- indium bismuthide (InBi), (010) surface slab, film thickness ~8 Å, plane indexed on the ordered lattice, Ga replacing the outermost In atoms: DFT (PBEsol) (remark: doubtful) DOS within ~0.2 eV of EF 0.609 states/eV per atom
- NbW4 in C2/m, no. 12, (100) surface plane, 19.4 Å slab: hybrid DFT (HSE06) DOS within ~0.2 eV of EF 0.374 states/eV per atom
- PdAu3In2 in C2/m, (100) surface, 11.9 Å film: DFT (PBEsol) DOS within ~0.2 eV of EF 0.329 states/eV per atom
- CdSn4Te5 in I4/m, no. 87: hybrid DFT (HSE06) DOS within ~0.2 eV of EF 0.082 states/eV per atom
- Hf2TaTe6 in C2/m: DFT (LDA) DOS within ~0.2 eV of EF 0.451 states/eV per atom
- Fe3Co in P4/nmm: DFT (PBEsol) DOS within ~0.2 eV of EF 0.688 states/eV per atom, spin polarisation near the Fermi level 1.85 %, Hill-averaged shear modulus GH 99.27 GPa, VRH Young's modulus 256.3 GPa, elastic stiffness constant C11 293.8 GPa, elastic stiffness constant C12 167.2 GPa
- Mn2Rh3Si in Cmmm, (010) surface, 12.6 Å film: DFT (r2SCAN) DOS within ~0.2 eV of EF 0.419 states/eV per atom, spin polarisation near the Fermi level 36.27 %, max. atomic spin moment ms 4.133 μB
- MnAl6Si2 in P-62m, no. 189, (10-10) surface plane, 17.7 Å slab: BEEF-vdW DOS within ~0.2 eV of EF 0.396 states/eV per atom
- Hf2Nb3TiC6 in C2/m, no. 12, (100) surface plane, 4.8 Å slab: vdW-DF-C09 DOS within ~0.2 eV of EF 0.555 states/eV per atom
- PtTe5, (100) surface slab, thickness ≈ 10 Å, S substituted for the outermost Te: hybrid DFT (HSE06) DOS within ~0.2 eV of EF 0.280 states/eV per atom
- Zr8Cu in I4/mmm, no. 139, (100) surface plane, 18.9 Å slab: DFT (r2SCAN) DOS within ~0.2 eV of EF 1.172 states/eV per atom
- VRu2Zn in Fm-3m, no. 225, (110) surface plane, 6.3 Å slab: r2SCAN+SOC DOS within ~0.2 eV of EF 0.675 states/eV per atom
- HfGaAl in P4/nmm, no. 129, (100) surface plane, 7.7 Å slab: r2SCAN+SOC DOS within ~0.2 eV of EF 0.524 states/eV per atom
- HfTaTi2Se8 in C2/m, no. 12, 2D form, 2 layers thick: SOGGA DOS within ~0.2 eV of EF 0.410 states/eV per atom
- Ag3GaAl2 in Pmmn, no. 59, (010) surface plane, 4.4 Å slab: DFT (r2SCAN) DOS within ~0.2 eV of EF 0.446 states/eV per atom
- manganese (Mn) in P63/mmc, no. 194, (0001) surface plane, 4.0 Å slab: DFT (r2SCAN) DOS within ~0.2 eV of EF 1.190 states/eV per atom
- VRhAs, (100) surface slab, thickness: approx. 12 Å: optB88-vdW DOS within ~0.2 eV of EF 0.677 states/eV per atom, spin polarisation near the Fermi level 12.84 %, max. atomic spin moment ms 1.006 μB
- MoPt3Cu2 in P4/mmm, (101) surface, 5.3 Å film: hybrid DFT (HSE06) DOS within ~0.2 eV of EF 0.444 states/eV per atom
- W4Rh5Zn in P4/mmm, no. 123, (101) surface plane, 10.9 Å slab: AM05 DOS within ~0.2 eV of EF 0.712 states/eV per atom
- ScZrZn2 in Fm-3m, no. 225, (110) surface plane, 7.0 Å slab: HSE12s+SOC DOS within ~0.2 eV of EF 0.776 states/eV per atom
- MnFe3PtNi3 in P4mm, (110) surface, 3.7 Å film: hybrid DFT (HSE06) DOS within ~0.2 eV of EF 0.304 states/eV per atom, max. atomic spin moment ms 4.347 μB
- Ru5Co3 in P3m1, no. 156: hybrid DFT (HSE06) DOS within ~0.2 eV of EF 0.527 states/eV per atom, spin polarisation near the Fermi level -17.25 %, max. atomic spin moment ms 2.171 μB
- Ca2Cu2Ga in C2/c, (010) surface, 8.3 Å film: HSEsol DOS within ~0.2 eV of EF 0.469 states/eV per atom
- Ti4Ir2Co in R-3m, no. 166, (0001) surface plane, 13.8 Å slab: hybrid DFT (HSE06) DOS within ~0.2 eV of EF 0.399 states/eV per atom, spin polarisation near the Fermi level 36.89 %, max. atomic spin moment ms 1.846 μB
- MnFe in P-6m2, (11-20) surface, 7.3 Å film: N12 (remark: doubtful) DOS within ~0.2 eV of EF 1.266 states/eV per atom, spin polarisation near the Fermi level 9.54 %, max. atomic spin moment ms 2.771 μB
- IrAl3 in Pnma, no. 62, (110) surface plane, 7.8 Å slab: sX-LDA DOS within ~0.2 eV of EF 0.294 states/eV per atom
- Hf2GaN in R3m, (11-20) surface, 6.3 Å film: DFT (r2SCAN) DOS within ~0.2 eV of EF 0.546 states/eV per atom
- Ca4Pd2Au in R-3m, no. 166, (0001) surface plane, 8.1 Å slab: vdW-DF3-opt1 DOS within ~0.2 eV of EF 0.630 states/eV per atom
- cherepanovite (rhodium monoarsenide), (100) surface plane, 8.4 Å slab: hybrid DFT (HSE06) DOS within ~0.2 eV of EF 0.344 states/eV per atom
- BaSrAu4 in Immm, no. 71, (100) surface plane, 9.5 Å slab: DFT (PBEsol) (remark: doubtful) DOS within ~0.2 eV of EF 0.319 states/eV per atom
- InSn2Te3 in P-3m1, no. 164, (11-20) surface plane, 6.6 Å slab: DFT (r2SCAN) (remark: doubtful) DOS within ~0.2 eV of EF 0.322 states/eV per atom
- Nb6MoRu in I4/mmm, no. 139, (100) surface plane, 6.8 Å slab: hybrid DFT (HSE06) (remark: doubtful) DOS within ~0.2 eV of EF 0.773 states/eV per atom